When β-mercury(II) sulfide (uniaxial [110] strain of +1.2%) is calculated with PBEsol, the strain energy E_s is 0.470 meV atom⁻¹ and the stress along the uniaxial loading direction (positive for tension) is 0.530 GPa. When monoclinic Hf3Ti2S5Se5 (Cm) (-3% biaxial (010) strain at constant perpendicular cell length) is calculated with BEEF-vdW, the strain energy E_s is 10.75 meV atom⁻¹ and the mean in-plane stress (negative in compression) is -2.349 GPa. When ZrTi7Au2Ag2 (I4mm) (+1.5% biaxial strain in the (001) plane) is calculated with EAM (force field) (remark: doubtful: it relaxed to a cell whose proportions differ from the given one's by over 8%), the strain energy E_s is 1.516 meV atom⁻¹ and the mean in-plane stress (negative in compression) is 0.818 GPa. When Ga8Si3GeO4 (C2) (-1.5% biaxial strain in the (100) plane) is calculated with PET-MAD-S 1.6 (machine-learned potential), the strain energy E_s is 4.020 meV atom⁻¹ and the mean in-plane stress (negative in compression) is -2.509 GPa. When Ga2Al3P5 (R3m) (+3.6% uniaxial strain along [11-20], other dimensions held) is calculated with PET-MAD-S 1.6 (machine-learned potential), the strain energy E_s is 12.04 meV atom⁻¹ and the stress along the uniaxial loading direction (positive for tension) is 5.108 GPa. We ran BEEF-vdW on tetragonal Ti2Fe2Rh2GaAl (P-4m2) (+4.5% [100]/[001] shear strain) and found that its strain energy E_s is 9.406 meV atom⁻¹ and its tangential stress is 5.036 GPa. When rhombohedral Sb2Se2Te (R3m) (+0.75% [11-20]/[1-100] shear strain) is calculated with r²SCAN+D4, the strain energy E_s is 0.161 meV atom⁻¹ and the tangential stress is 0.234 GPa. We ran MACE-MPA-0 (machine-learned potential) on orthorhombic AgMnTiS4 (Imma) (-3% equibiaxial strain in (001)) and found that its strain energy E_s is 6.817 meV atom⁻¹ and its mean in-plane stress (negative in compression) is -1.842 GPa. When tetragonal Ag4WO5 (I4/m) (-2% equibiaxial strain in (001)) is calculated with PBEsol, the strain energy E_s is 6.416 meV atom⁻¹ and the mean in-plane stress (negative in compression) is -3.568 GPa. We ran SevenNet-0 (machine-learned potential) on tetragonal Ba2Zn7Cd (P-4m2) (uniaxial [110] strain of -1%) and found that its strain energy E_s is 0.123 meV atom⁻¹ and its stress along the uniaxial loading direction (positive for tension) is -0.168 GPa. We ran MACE-MPA-0+D3(BJ) (machine-learned potential) on Hf4ZrTiS2Se10 (P1) (+1% biaxial strain in the (001) plane) and found that its strain energy E_s is 1.311 meV atom⁻¹ and its mean in-plane stress (negative in compression) is 0.872 GPa. We ran r²SCAN+D3(BJ) on CdAl2SnO6 (P-3m1) (+2% biaxial strain in the (0001) plane, other dimensions held) and found that its strain energy E_s is 10.73 meV atom⁻¹ and its mean in-plane stress (negative in compression) is 7.556 GPa. We ran r2SCAN on LiYbAg2Sb2 (P-3m1) (+1.5% biaxial strain in the (0001) plane) (remark: doubtful) and found that its strain energy E_s is 3.375 meV atom⁻¹. When monoclinic Ga6PAs5 (Cm) (-1% equibiaxial strain in (010)) is calculated with GFN1-xTB (tight binding), the strain energy E_s is 1.594 meV atom⁻¹ and the mean in-plane stress (negative in compression) is -1.096 GPa. When monoclinic AuInGeSe2S2 (C2) (+1.6% axial strain along [100] at fixed cross-section) is calculated with r2SCAN, the strain energy E_s is 1.788 meV atom⁻¹ and the stress along the uniaxial loading direction (positive for tension) is 1.544 GPa. When tetragonal GeSiO4 (I41md) (+3% equibiaxial strain in (001)) is calculated with PBEsol, the strain energy E_s is 18.06 meV atom⁻¹ and the mean in-plane stress (negative in compression) is 10.26 GPa.